First-principles data

DFT-r2SCAN gives a Zn atom (neighbours O at 1.87, 1.94, 1.96 and 2.37 Å; nearest metal Zn at 2.79 Å; 2.82 Å from the defect) at interstitial H (charge +1; as a hydroxyl; nearest metals Zn at 2.4 Å, Zn at 2.4 Å, In at 2.6 Å, Zn at 2.8 Å and Zn at 2.9 Å) in amorphous In-Ga-Zn oxide (In:Ga:Zn = 3:1:1) (remark: such values missed their lab check; a learned potential made the glass) a quadrupole coupling C_Q of ⁶⁷Zn of 42.2 MHz and a field-gradient asymmetry η of 0.37. RPBE//rev-vdW-DF2 predicts that the dissociation of adsorbed CH3CHCHCH2 into adsorbed CH2CHCHCH2 and H on Rh(211) has an activation barrier from the adsorbed reactant of 0.32 eV. binary-encounter-Bethe (BEB) theory on Hartree-Fock orbitals with an ωB97M-V threshold gives gaseous TeMe(SMe) (name: (methanethiolato)(methyl)tellurium) (remark: not checked against measurements) a peak total electron-impact ionization cross section of 14.9 Å² and an electron energy at the peak of the ionization cross section of 61 eV. PBE0-D3(BJ) predicts that the gas-phase reaction SiMe3(OEt) → SiMe3(OH) + C2H4 (remark: not checked against measurements) has an activation enthalpy at 298 K (one step) of 262.9 kJ/mol and an activation entropy at 298 K and 1 bar (one step) of 5 J/(mol K). DFT-r2SCAN gives the (N_O–Na_i) defect complex in low quartz (silicon(IV) oxide) (charge 0) (remark: such values missed their lab check) an initial-state O 1s binding-energy shift from the perfect crystal (one atom 3.3 Å from the defect's centre) of -0.44 eV, an initial-state O 1s binding-energy shift from the perfect crystal (mean over 2 atoms 3.4 Å from the defect's centre) of 0.46 eV and an initial-state O 1s binding-energy shift from the perfect crystal (one atom 3.8 Å from the defect's centre) of -0.50 eV. binary-encounter-Bethe (BEB) theory on Hartree-Fock orbitals with an ωB97M-V threshold predicts that gaseous ZrF3 (name: zirconium trifluoride) (remark: not checked against measurements; Hartree-Fock's electronic state may differ from DFT's) has a total electron-impact ionization cross section at 10 eV of 0.208 Å², a total electron-impact ionization cross section at 12 eV of 0.422 Å², a total electron-impact ionization cross section at 15 eV of 0.679 Å², a total electron-impact ionization cross section at 20 eV of 1.42 Å², a total electron-impact ionization cross section at 30 eV of 3.32 Å² and a total electron-impact ionization cross section at 50 eV of 5.25 Å². DFT-r2SCAN gives the non-dissociated 60° dislocation in cubic zinc(II) sulfide (ZnS) in F-43m, no. 216 (Burgers vector 1/2⟨110⟩, line along ⟨110⟩, glide plane (111), lowest core structure found, dipole array with cores 18 Å apart) (remark: the same calculation in HSE06 missed its lab check) a highest filled level above the bulk valence band (over both cores, with a bulk gap of 2.71 eV) of 0.96 eV and a lowest empty level above the bulk valence band (over both cores, with a bulk gap of 2.71 eV) of 2.48 eV. r²SCAN+rVV10//rev-vdW-DF2 predicts that the reaction Ru(tmm)(CO)3* + O* → Ru(CH2C(CH)CH2)(CO)3* + OH* on Ru(10-15) (tmm: trimethylenemethane) (remark: the same calculation in rev-vdW-DF2 missed its lab check; a lower path, on which other bonds change too, may exist; only an estimate, as no saddle converged) has an activation barrier from the separately adsorbed reactants of 1.68 eV. r²SCAN+rVV10//rev-vdW-DF2 gives AlBr2 on the Al-terminated (110) surface of Al3Ti (remark: the same calculation in rev-vdW-DF2 missed its lab check) a formation energy (against Al(s), HBr(g) and H2(g)) of -3.73 eV. PBEsol ΔSCF on r²SCAN+rVV10 geometries predicts that a C atom (in C6H5S; bonded to H and 2 C, and to 2 W of the surface) of reacted PhSH (split into C6H5S (on W) and H (on W)) on bare W(110) (coverage 0.88 per nm²) (remark: not checked against measurements; other products may be lower) has a core-level C 1s binding-energy shift (relative to C bonded to H and 2 C in gaseous PhSH, 1.39 and 1.39 Å from its heavy neighbours, after adding the adsorbate-free surface's work function) of -0.49 eV. CCSD(T)//ωB97X-D3(BJ) gives dissociative ionization of gas-phase VOF by electron impact to give VF⁺ + O + 2e⁻ (remark: not checked against measurements; some of this molecule's thresholds have a large triples correction) a thermochemical threshold energy at 0 K of 14.04 eV. HSE06-D3//r²SCAN+rVV10 gives RuCpEt(CO)2 adsorbed on hydroxylated monoclinic ZrO2(-111), with 4.5 bridging OH per nm² (coverage 0.75 per nm², intact) (remark: not checked against measurements) an adsorption energy (negative if bound) of -1.09 eV. DFT-PBEsol gives wurtzite AlN with Zn on 4.17% of the cation sites and V on 2.08% of the cation sites (stress-free, one quasi-random Al45Zn2VN48 cell, single domain) (remark: not checked against measurements) an elastic constant C11 of 365 GPa, an elastic constant C12 of 136 GPa, an elastic constant C13 of 109 GPa, an elastic constant C33 of 339 GPa and an elastic constant C44 of 106 GPa. PBEsol + Boltzmann transport with electron-phonon scattering gives NiAs-type platinum monobismuthide in P63/mmc, no. 194 (remark: the same calculation in r2SCAN missed its lab check on Hall coefficients for a constant mean free path) an ordinary weak-field Hall coefficient at 295 K (negative if electron-like) (field along a) of -0.935 ×10⁻¹⁰ m³/C, an ordinary weak-field Hall coefficient at 295 K (negative if electron-like) (field along c) of -0.812 ×10⁻¹⁰ m³/C, an ordinary weak-field Hall coefficient at 295 K (negative if electron-like) (averaged over directions) of -0.894 ×10⁻¹⁰ m³/C and a phonon-limited Hall mobility at 295 K (from the means over directions) of 8.3 cm²/(V s). scalar-relativistic ωB97M-V predicts that an isolated pair of neutral Sn and Ir atoms (lowest electronic state found, classical scattering by the repulsive part of the potential, by centre-of-mass energy) (remark: not checked against measurements) has a momentum-transfer cross section (at 100 eV) of 5.61 Å², a momentum-transfer cross section (at 300 eV) of 3.70 Å², a momentum-transfer cross section (at 1000 eV) of 2.14 Å² and a momentum-transfer cross section (at 3000 eV) of 1.21 Å². DFT-PBEsol gives diffusion of the Si self-interstitial along the coincidence interface of B20 CoSi(001) with Ru(0001) (matched at 5:15 surface cells, rotated by 11.6°, Ru strained by 2.5% and -1.4%) (remark: the same calculation in r2SCAN missed its lab check; an idealized interface; not relaxed in its magnetic state; the interface was relaxed in a higher electronic state) a migration barrier (along [100]) of 1.85 eV and a migration barrier (along [010]) of 1.85 eV. ωB97X-D3(BJ) predicts that the transition state for the gas-phase silylation reaction MoO2I2 + Si2H6 → MoO2(SiH3)I + SiH3I (singlet path) has a magnitude of the imaginary frequency of 118 cm-1 and a total Hirshfeld charge on the first reactant's atoms of -0.21 e. DFT-r2SCAN gives a Zn atom (with a share of the trapped electrons; neighbours O at 1.97, 2.09 and 2.11 Å; nearest metal Ga at 2.49 Å; 1.76 Å from the defect) at an O vacancy (charge 0; the missing O was bonded to 1 In, 1 Ga and 1 Zn; nearest metals Ga at 1.4 Å, Zn at 1.8 Å, In at 2.2 Å, Zn at 3.0 Å and In at 3.5 Å) in low-density non-crystalline InGaZnO4 (mass density 5.24 g/cm³) (remark: such values missed their lab check; a learned potential made the glass) a quadrupole coupling C_Q of ⁶⁷Zn of 26.9 MHz and a field-gradient asymmetry η of 0.69. B2GP-PLYP-D3(BJ)//ωB97X-D3(BJ) gives gaseous Mo(OH)4 (name: tetrahydroxomolybdenum) (remark: the singlet is spin-contaminated, so the true gap may differ much) an electronic energy of the singlet relative to the triplet of 0.32 eV. RPBE + transition-state theory with a kT/h prefactor predicts that regular Zn-O bond near the a-HfO2/a-In3GaZn2O8 interface (0.4 Å into the amorphous HfO2 from interface 2, total charge 0, reaction: Zn-O + H2 → Zn-H + H-O) (remark: one path at one site in one model; the bonds that change differ from those named; not checked against measurements) has a log10 of the zero-point-corrected forward rate per second (at 125 °C) of 4.3, a log10 of the zero-point-corrected forward rate per second (at 400 °C) of 8.0, a log10 of the zero-point-corrected reverse rate per second (at 125 °C) of 6.3 and a log10 of the zero-point-corrected reverse rate per second (at 400 °C) of 9.2. r²SCAN on r²SCAN+rVV10 geometries predicts that F dopant on the O site at the 180° (010) domain wall in orthorhombic Pca2_1 HfO2 (with the tetragonal pattern reversed and the polar layers in register, which is locally Pbca, charge +1, defect at (0.25, 0.75, 0.25) of the non-polar parent's cell, 3-fold O site, one defect per 53 Å² of wall, wall moving with oxygen crossing the cation plane) (remark: not checked against measurements) has a barrier for the same area of wall without the defect of 0.856 eV. DFT (LDA) predicts that wurtzite Al0.75Sc0.25N with Lu on 2.08% of the cation sites (stress-free, one quasi-random Al35Sc12LuN48 cell, single domain) (remark: not checked against measurements) has an elastic constant C11 of 321 GPa, an elastic constant C12 of 154 GPa, an elastic constant C13 of 137 GPa, an elastic constant C33 of 227 GPa and an elastic constant C44 of 101 GPa. r²SCAN+rVV10 predicts that Ag4 cluster adsorbed on clean TaC(100) (unreacted with the surface) (remark: this method missed its lab check) has an energy of the heaped or upright form less the flat-lying form of 0.53 eV. RPBE + transition-state theory with r²SCAN vibrations gives Ru2Si in Pnma (0.2 at.% excess Si) (remark: the same calculation in r2SCAN missed its lab check on diffusion in compounds; a lower path may exist) a Arrhenius activation energy at 300 °C of the net-transport (not tracer) diffusivity of Si (along b) of 1.98 eV, a log10 of the net-transport (not tracer) diffusivity of Si in cm²/s at 100 °C (along b) of -32.7, a log10 of the net-transport (not tracer) diffusivity of Si in cm²/s at 300 °C (along b) of -23.3 and a log10 of the net-transport (not tracer) diffusivity of Si in cm²/s at 400 °C (along b) of -20.7. ωB97M-V//ωB97X-D3(BJ) gives the gas-phase ion-pair formation e⁻ + HfCpCl2 → HfCl2⁺ + Cp⁻ + e⁻ (remark: not checked against measurements) a thermochemical threshold energy at 0 K of 10.42 eV. r²SCAN+rVV10 predicts that a Si dangling bond back-bonded to three O atoms near the Si(110)/SiO2 interface, model 2 (3.5 Å into the amorphous SiO2 from interface 1, total charge 0, reaction: Si• + H2 → Si-H + H) (remark: one path at one site in one model; the same calculation in HSE06 missed its lab check) has an energy of the initial state relative to the neutral dangling bond alone and H2 in the gas of -0.04 eV, an energy of the transition state relative to the neutral dangling bond alone and H2 in the gas of 0.60 eV, an energy of the final state relative to the neutral dangling bond alone and H2 in the gas of 0.40 eV and a reaction energy from separated reactants to separated products of 0.54 eV. DFT-r2SCAN gives the interface between bcc Mo(110) and C40-type VSi2(0001) (listed from the bottom up, matched at 10:4 surface cells, strained by up to 0.8%, each crystal's close-packed rows turned from the last one's by 4°) (remark: this method missed its lab check; an idealized interface) a work of adhesion (between the lower Mo and the upper VSi2) of 4.26 J/m². r²SCAN+rVV10 gives the reaction Mo(MeCp)(CO)2(NO) → Mo(MeCp)(CO)(NO)* + CO (Mo(MeCp)(CO)2(NO) = dicarbonyl(methylcyclopentadienyl)(nitrosyl)molybdenum) on a-TiO2 (4.1 OH/nm²) (1.46 nm² cell) (remark: one patch of a glass that a learned potential made) a Bader charge of the reacting O atom at the transition state of -1.16 e, a Bader charge of the reacting Mo atom at the transition state of 1.70 e and a Bader charge of the reacting C atom at the transition state of 1.12 e. r²SCAN-D4/SMD//B3LYP-D4 with no outer waters predicts that the aqueous conversion of [LaF(OH)(H2O)6]⁺ (distorted dodecahedral, singlet) to [LaF(OH)(H2O)4]⁺ (octahedral, singlet) (balanced by liquid water) (remark: not checked against measurements) has a standard Gibbs energy change at 25 °C of -2.1 kJ/mol. DFT-HSE06 predicts that tetragonal Cu2Si2Y in I4/mmm, no. 139 (remark: not checked against measurements) has a Fermi surface area summed over both spins of 18.6 Å⁻², a mean Fermi velocity of 9.51 ×10⁵ m/s and a density of states at the Fermi level of 0.203 states/(eV atom). optB88-vdW//rev-vdW-DF2 predicts that the reaction Al(CH3CH(CH2)CH3)2(CH3)* → Al(CH3CH(CH2)CH3)2* + CH3* on Al-terminated Al3Ta(110) (remark: this method puts whole depositions too far uphill; a bond is so stretched that an adsorbate may be little more than its pieces) has a reaction energy (each species adsorbed separately) of 0.16 eV. DFT-PBEsol gives C substituting for Si at the coincidence interface of tetragonal MoSi2(110) with Si-terminated 3C-SiC(111) (one solute atom per 0.71 nm², matched at 4:9 surface cells, rotated by 0.1°, SiC strained by -2% and -2.3%) (remark: the same calculation in r2SCAN missed its lab check; an idealized interface, with no sites tried inside the SiC; a lower, rearranged form isn't counted) a Rice-Wang change in the work of separation per solute atom (negative if embrittling) (solute on the MoSi2 fracture surface) of 0.06 eV.